Formula & Case & Theory & Remark & log10(A / s⁻¹) for the reaction from the adsorbed state at 250 °C & log10 of the surface reaction rate constant relative to the adsorbed state, k in s⁻¹, T = 250 °C \\
\hline
methylated amorphous SiO$_2$ with 2.8 Si-CH$_3$/nm² and 1.4 OH/nm² (model of SiOCH) & reaction O-[C3H9Si]* + Ru(dmpd)2 → O-Ru(dmpd)* + [C3H9Si]dmpd (Ru(dmpd)2 = bis(2,4-dimethylpentadienyl)ruthenium) at a full inhibitor layer of (dimethylamino)trimethylsilane (bound by SiMe3(NMe2) + H* → SiC3H9* + C2H7N; 0.7 per nm²), 1.45 nm² slab cell, gas phase at 10 Pa & transition-state theory on r2SCAN+rVV10 & not checked against measurements; from a constrained structure, not a true saddle; one patch of a glass that a learned potential made; the slab may have a lower form; with estimated vibrations & 13.9 & -13.7 \\